DFT results

compound & symmetry & system & method & remark & WF [eV] \\
\hline
tetragonal AuAg₂In & No. 119 & (1 0 0) surface plane, 6.3 Å film & r²SCAN+rVV10+SOC & - & 4.39 \\
YAlSi & P-62m & (10-10) surface, 6.0 Å film & r²SCAN & - & 3.00 \\
TaSe3 & P21/m & sheet, 1 layer & rev-vdW-DF2 & - & 5.21 \\
Pt7Ni2 & - & (11-20) film, about 7 Å thick ({211} on the underlying cubic axes), with Ir for the outermost Pt & HSEsol & doubtful & 5.42 \\
palladium monoselenide (PdSe) & - & (112̄0) slab, about 11 Å thick, with S for the outermost Se & GGA-PBEsol & - & 5.44 \\
CoPt₄ & - & (101̄1) slab, about 7 Å thick ({733} on the underlying cubic axes), with Ni for the outermost Pt & vdW-DF-cx & - & 5.05 \\
tetragonal Zn₂InAl₂ & No. 139 & (1 0 0) surface plane, 9.9 Å film & r²SCAN+SOC & - & 4.50 \\
zirconium sulfocarbide MAX phase & - & (112̄0) surface plane, 6.8 Å film & GGA-PBEsol & - & 3.36 \\
hexagonal Y₂ZrIr₃ & No. 194 & (101̄0) surface plane, 9.8 Å film & HSEsol & - & 3.41 \\
tetragonal La₃Zn₂Al & No. 123 & (1 1 0) surface plane, 13.0 Å film & GGA-PBEsol & - & 3.10 \\
orthorhombic Y₃Cu₂ & No. 65 & (1 0 0) surface plane, 8.9 Å film & optB88-vdW & - & 2.75 \\
ScHfCo2 & P4/mmm & (110) surface, 6.6 Å film & r²SCAN & - & 4.16 \\
orthorhombic Ru₃NiAl₆ & No. 38 & (0 1 0) surface plane, 8.6 Å film & DFT-LDA & - & 4.72 \\
monoclinic CoAg₃Cu₂ & No. 12 & (1 0 0) surface plane, 4.1 Å film & HSE & doubtful & 4.18 \\
CuAlTe2 & - & neutral Al vacancy in a sheet, 36-atom cell & HSE & - & 4.87 \\
orthorhombic ScHfAg & No. 62 & (1 1 0) surface plane, 8.5 Å film & HISS & - & 3.39 \\
tetragonal Y₄AsTe₃ & No. 139 & (1 0 0) surface plane, 6.0 Å film & HSE & - & 3.14 \\
3R-CaGe2 & R-3m & (11-20) surface, 9.9 Å film & r²SCAN+rVV10 & - & 3.79 \\
NbW2 & Cmmm & (100) surface, 9.6 Å film & GGA-PBEsol & - & 4.31 \\
HfTiPd4Al2 & P-6m2 & (11-20) surface, 4.2 Å film & GGA-PBEsol & - & 4.62 \\
monoclinic Nb₅In₂ & No. 12 & (1 0 0) surface plane, 14.9 Å film & GGA-PBEsol & - & 3.80 \\
rhombohedral TiPd₄Al₃ & No. 166 & (112̄0) surface plane, 10.9 Å film & HSE & - & 4.57 \\
hexagonal RhAl₃ & No. 194 & (0001) surface plane, 7.7 Å film & BLYP & - & 3.40 \\
orthorhombic LaNiAu₂ & No. 63 & (1 1 0) surface plane, 11.5 Å film & HSE & - & 4.25 \\
tetragonal Hf₂TiNbN₄ & No. 119 & (1 0 0) surface plane, 6.6 Å film & GGA-PBEsol & - & 2.52 \\
tetragonal Y₄SiAs₂Se & No. 119 & (1 0 0) surface plane, 11.5 Å film & SOGGA & - & 3.89 \\
hexagonal Y₃Ir₂NiAl₃ & No. 189 & (101̄0) surface plane, 17.9 Å film & HSE & - & 3.05 \\
orthorhombic MnFeGe & No. 59 & (0 1 0) surface plane, 5.7 Å film & r²SCAN & - & 4.50 \\
orthorhombic NbWMo₄ & No. 35 & (1 0 0) surface plane, 9.5 Å film & r²SCAN+SOC & - & 4.00 \\
tetragonal Ti₅In₂Sn & No. 139 & (1 0 0) surface plane, 8.3 Å film & HISS & - & 4.30 \\
cobalt metal (Co) & - & (0001) slab, about 15 Å thick & GGA-PBEsol & - & 4.75 \\
orthorhombic Sc₂Ru₃Al & No. 65 & (1 0 0) surface plane, 4.3 Å film & GGA-PBEsol & - & 3.86 \\